When InAlP2 (P-4m2) containing 1.4×10²¹ Mg atoms/cm³ in place of 12.5% of the In atoms (ordered alloy, periodic array of neutral dopants, at the undoped r2SCAN lattice, no spin-orbit coupling) is calculated with HSE06 on r2SCAN geometries (remark: this method missed its lab check), the optical effective mass along c (undoped host with as many holes in rigid bands) is 0.690 m_e and the optical effective mass perpendicular to c (undoped host with as many holes in rigid bands) is 0.656 m_e. When InGaZnO4 (R3m) doped with yttrium to 7.7×10²⁰ atoms/cm³ (6.25% of the zinc sites) (crystal with Ga and Zn in separate layers, periodic array of neutral dopants, at the undoped r2SCAN lattice, no spin-orbit coupling) is calculated with LAK on r2SCAN geometries (remark: the same calculation in HSE06 missed its lab check), the optical effective mass along c (undoped host with as many electrons in rigid bands) is 0.400 m_e and the optical effective mass perpendicular to c (undoped host with as many electrons in rigid bands) is 0.391 m_e. We ran HSE06 on r2SCAN geometries on wurtzite CdS (P63mc) with Cl on 2.78% of the S sites (5.5×10²⁰ cm⁻³) (periodic array of neutral dopants, at the undoped r2SCAN+rVV10 lattice, no spin-orbit coupling) (remark: this method missed its lab check) and found that its optical effective mass along c (undoped host with as many electrons in rigid bands) is 0.338 m_e and its optical effective mass perpendicular to c (undoped host with as many electrons in rigid bands) is 0.370 m_e.